Simulation summary

wurtzite CoO(0001) with 5.7 bridging OH per nm² (a model of cobalt's native oxide), reaction O-H* + HfCp2Me2 → O-Hf(C5H5)2Me* + CH4 (HfCp2Me2 = bis(cyclopentadienyl)dimethylhafnium), 1.40 nm² cell by optB88-vdW//r²SCAN+rVV10 (remark: r2SCAN+rVV10 missed its lab check on barriers; an approximate top, which may be no true saddle; the saddle covers only part of the step; this method nearly closes the oxide's gap) -> activation barrier (from the adsorbed state) 0.39 eV, transition-state energy (relative to the separated reactants) -0.48 eV
Ru(0001) precovered with one monolayer of H in threefold fcc hollows, reaction Hf(NMe2)4 → C8H23HfN4* + H* (by C-H scission; Hf(NMe2)4 = tetrakis(dimethylamido)hafnium), A = 1.01 nm² per cell by optB88-vdW//r²SCAN+rVV10 (remark: r2SCAN+rVV10 missed its lab check on barriers; from a constrained structure, not a true saddle) -> activation barrier (from the adsorbed state) 1.19 eV, transition-state energy (relative to the separated reactants) 0.00 eV
fully OH-covered 4H-SiC(0001) with one OH on each top Si site, reaction O-H* + RuCp2 → O-Ru(C5H5)* + CpH (RuCp2 = bis(cyclopentadienyl)ruthenium), A = 0.98 nm² per cell by optB88-vdW//r²SCAN+rVV10 (remark: r2SCAN+rVV10 missed its lab check on barriers; a lower path may exist; on the hexagonally stacked one of this polytype's two terraces) -> activation barrier (from the adsorbed state) 2.71 eV, transition-state energy (relative to the separated reactants) 2.05 eV
OH-terminated a-MoO3 (4.1 OH/nm²) as a model for molybdenum native oxide, reaction O-H* + Hf(MeCp)2Me2 → O-Hf(MeCp)2Me* + CH4 (Hf(MeCp)2Me2 = dimethylbis(methylcyclopentadienyl)hafnium), A = 1.46 nm² per cell by optB88-vdW//r²SCAN+rVV10 (remark: r2SCAN+rVV10 missed its lab check on barriers; from a constrained structure, not a true saddle; one patch of a glass that a learned potential made) -> activation barrier (from the adsorbed state) 0.41 eV, transition-state energy (relative to the separated reactants) -0.74 eV
clean W(110) surface, reaction MoCl5 → MoCl5* (between the inhibitors) at a full inhibitor layer of pinacolborane (bound by HBpin → BC6H12O2* + ½ H2; 2.7 per nm²), A = 1.48 nm² per cell by rev-vdW-DF2//r²SCAN+rVV10 (remark: not checked against measurements; the adsorbed precursor is ionized, so this holds only at about one per cell; the inhibitors move aside, over an unknown barrier; the top may be a constrained point on the way into the layer) -> activation barrier (from the adsorbed state) 1.26 eV
a-Al2O3 with an OH site density of 7.2 sites/nm², reaction C7H18NO3Si* + H* → C7H19NO3Si at a full inhibitor layer of (3-aminopropyl)triethoxysilane (bound by APTES + H* → SiC7H18NO2* + C2H6O; 0.9 per nm²), A = 1.11 nm² per cell by r²SCAN+rVV10 (remark: this method missed its lab check on layers' densities and losses; one patch of a glass that a learned potential made; the slab has a lower form) -> activation barrier 0.80 eV, largest barrier from a minimum on the path itself 0.90 eV, reaction energy (to the adsorbed products) 0.70 eV, reaction energy (to the separated products) 2.69 eV, desorption energy of the gaseous product 1.99 eV
Ru(0001) surface covered by disordered RuO2 with 3.8 OH/nm² (Ru native-oxide model), reaction C4H9S* + H2 → BuSH + H* at a full inhibitor layer of butanethiol (bound by BuSH + OH* → C4H9S* + H2O; 3.8 per nm²), A = 1.57 nm² per cell by optB88-vdW//r²SCAN+rVV10 (remark: r2SCAN+rVV10 missed its lab check on layers' densities and losses; a structure isn't fully relaxed; its electronic state is in doubt; one patch of a glass that a learned potential made) -> activation barrier (from the adsorbed state) 1.15 eV, transition-state energy (relative to the separated reactants) 0.92 eV
Si0.5Ge0.5(100), with OH on each dimer's Si and H on its Ge, on alternate sides of the row, reaction O-H* + MoOCl4 → O-MoOCl3* + HCl, 1.22 nm² cell by r²SCAN+rVV10 (remark: this method missed its lab check on barriers; an electron probably moves on adsorption; one random arrangement of the alloy) -> activation barrier (from the adsorbed state) 0.76 eV